First-principles data

| Compound | Space group | Case | Functional | Remark | Result |
|---|---|---|---|---|---|
| tetragonal HfO₂ | - | applied [001]–[110] shear of +5.4% | PET-MAD-S 1.6 (machine-learned potential) | - | lowest q = 0 optical phonon frequency ν_opt (minus sign if imaginary) 76.14 1/cm |
| La₃AuGa₂ | P4/mmm, #123 | -2.25% (001) biaxial strain | DFT (r2SCAN) | without LO-TO splitting | top zone-centre optical mode 140 1/cm |
| LiAgTaNbO₆ | R3, #146 | - | DFT (r2SCAN) | doubtful: two programs disagree under PBEsol | average electron effective mass 1.76 m_0 |
| RbSbO₂ | C2/c, #15 | - | DFT (PBEsol) | - | volume per atom 21 Å3/atom |
| Ba₃NiO₄ | R3̄c, #167 | - | SOGGA | - | computed band gap 0.6 eV |
| AgAsS | Pnma, #62 | - | PET-OMAD-S (machine-learned potential) | - | lattice thermal conductivity (κxx + κyy + κzz)/3 at 300 K 0.899 W m-1 K-1; isotopically pure lattice thermal conductivity κ_pure at 300 K, averaged over x, y and z 0.901 W m-1 K-1 |
| YRhAl5 | P4/mmm | - | DFT (PBEsol) | - | density of electronic states g(E) within roughly 0.2 eV on either side of the Fermi level 0.263 states/eV per atom; GH 70.06 GPa; Young's modulus (Voigt–Reuss–Hill average) 170.8 GPa; elastic tensor component C11 206.2 GPa; elastic tensor component C12 38.85 GPa; elastic tensor component C13 53.88 GPa |
| Ta2CoAl3 | R-3m | at 5 GPa | EAM (force field) | doubtful: it relaxed to a cell whose proportions differ from the given one's by over 8% | volume per atom 15 Å3/atom |
| Ti₄NbCo₅ | P4/mmm, #123 | - | AM05 | - | net magnetic moment μ 0.3 μB per atom |
| Nb₃Co | Pm3̄n, #223 | - | DFT (PBEsol) | without LO-TO splitting | top zone-centre optical mode 316 1/cm |
| SrGaN | P4/nmm, #129 | - | hybrid DFT (HSE06) | - | lowest q = 0 optical phonon frequency ν_opt (minus sign if imaginary) 59.89 1/cm |
| Al3GaN4 | P63mc | - | DFT (r2SCAN) | - | lattice thermal conductivity (κxx + κyy + κzz)/3 at 300 K 126.2 W m-1 K-1; basal-plane (⊥ c) lattice thermal conductivity at T = 300 K 124.6 W m-1 K-1; c-axis lattice thermal conductivity at 300 K 129.4 W m-1 K-1; isotopically pure lattice thermal conductivity κ_pure at 300 K, averaged over x, y and z 131.2 W m-1 K-1 |
| A15 Fe | - | - | DFT (r2SCAN) | - | lowest q = 0 optical phonon frequency ν_opt (minus sign if imaginary) 107.4 1/cm |
| NiPd₃Si₈ | Pm3̄m, #221 | - | hybrid DFT (HSE06) | doubtful: it includes the strain energy of another functional's geometry | heat of formation -0.2 eV/atom |
| AgCuAl₂ | Pmmm, #47 | - | DFT (LDA) | without LO-TO splitting | top zone-centre optical mode 263 1/cm |
| Ti | P6/mmm, #191 | -2.4% [11̄00] uniaxial strain | DFT (r2SCAN) | - | average vF 2.326 10⁵ m/s; strain energy Es 5.583 meV/atom; σ_uniaxial (tensile > 0) -4.265 GPa |